Calculated properties

Sr<sub>2</sub>Y<sub>2</sub>HfCO<sub>2</sub>N<sub>2</sub> (I4/mmm, #139) | DFT (r2SCAN) | bulk modulus 132 GPa
gallium monoxide (GaO) (Pnnm, #58) | DFT (r2SCAN) | rigidity modulus 36 GPa | Young modulus 74 GPa
Ta<sub>9</sub>Sn<sub>3</sub>N<sub>4</sub> (P6<sub>3</sub>/mcm, #193) | DFT-PBEsol | E<sub>form</sub> -0.7 eV per atom
Sr<sub>3</sub>CuO<sub>2</sub>(O<sub>2</sub>)<sub>2</sub> (P2<sub>1</sub>/c, #14) | r²SCAN+U | magnetization M 0.0 Bohr magnetons per atom
Li<sub>2</sub>MgPtTi<sub>2</sub>O<sub>8</sub> (P4<sub>3</sub>2<sub>1</sub>2, #96) | DFT (r2SCAN) | magnetization M 0.0 Bohr magnetons per atom
Cs<sub>8</sub>Fe<sub>8</sub>SnGe<sub>15</sub>O<sub>48</sub> (P1, #1) | r²SCAN+U (remark: the magnetic order is undecided) | magnetization M 0.0 Bohr magnetons per atom
ThAl3 (Pm-3m), (211) surface | DFT (r2SCAN) | work function 3.5 eV
NaAg<sub>2</sub>Te<sub>2</sub> (P-3m1, #164) | DFT (r2SCAN) | theoretical density 5.99 g/cm³ | decomposition energy ΔE<sub>d</sub> (compound minus competing phases) 44 meV per atom | cohesive energy of the solid 2.66 eV per atom | electronic DOS g(E<sub>F</sub>) 0.67 per eV per atom
Co7Ge2 (C2/m), (001) surface | DFT (r2SCAN) | work function 4.7 eV
ZnTa<sub>2</sub>O<sub>4</sub> (P6<sub>3</sub>/mmc, #194) | DFT (r2SCAN) | cell volume per atom 12 Å³ per atom
Sc<sub>4</sub>C<sub>3</sub> (I-43d, #220) | DFT (r2SCAN) | magnetization M 0.0 Bohr magnetons per atom
PdSn<sub>2</sub> (Fm-3m, #225) | DFT-PBEsol | bulk modulus 93 GPa
RbHf<sub>2</sub>TaN<sub>4</sub> (P-6m2, #187), (0001)-oriented surface | r²SCAN+rVV10 (remark: may be polar) | surface energy per unit area 1.9 J m-2
Ti2SnO6 (P-31m), neutral O vacancy, O-rich | DFT (r2SCAN) | E<sub>f</sub> 4.2 eV
LiSr<sub>3</sub>AlSb<sub>2</sub>Se<sub>2</sub> (P2<sub>1</sub>/c, #14), (1 0 -3)-oriented surface | r²SCAN+rVV10 | VBM depth below vacuum 3.7 eV
Be<sub>3</sub>AlN<sub>3</sub> (P6<sub>3</sub>/mmc, #194), (11-28)-oriented surface | DFT (r2SCAN) | surface energy per unit area 2.0 J m-2
Ce<sub>15</sub>Cu<sub>2</sub>O<sub>32</sub> (I4/mmm, #139) | r²SCAN+U (remark: the magnetic order is undecided) | maximum atomic magnetic moment μ<sub>max</sub> 0.61 μ_B | μ<sub>0M</sub> 0.00 T | ferromagnetic stabilization energy relative to the lowest competing magnetic order 0.0 meV per magnetic atom
Ca4WSb4O13 (P4/m) | r²SCAN+rVV10 | bulk modulus 50 GPa
Zn<sub>16</sub>RuSi<sub>15</sub>N<sub>32</sub> (P1, #1) | r²SCANh | E<sub>form</sub> -0.9 eV per atom
Mg<sub>4</sub>Sb<sub>2</sub>O<sub>9</sub> (P-3c1, #165) | hybrid DFT (HSE06) | E<sub>form</sub> -2.2 eV per atom
NaBTeO5 (C2/c), (110) surface | DFT (r2SCAN) | surface energy per unit area 0.3 J m-2
PdTeS (P3m1, #156) | r²SCAN+rVV10 | E<sub>form</sub> -0.3 eV per atom
barium oxide (BaO) (I4<sub>1</sub>md, #109) | DFT (r2SCAN) | theoretical density 6.26 g/cm³ | decomposition energy ΔE<sub>d</sub> (compound minus competing phases) 148 meV per atom | cohesive energy of the solid 5.05 eV per atom; vs observed: BaO (Fm-3m): cohesive energy = 233.3 kcal/mol (experimental atomization energy per formula unit); BaO (cubic, Fm-3m): density = 5.992 g/cm³ (single crystal, 298 K)
NiAl<sub>5</sub>O<sub>9</sub> (Cc, #9), (1 0 0)-oriented surface | r²SCAN+U | surface energy per unit area 1.7 J m-2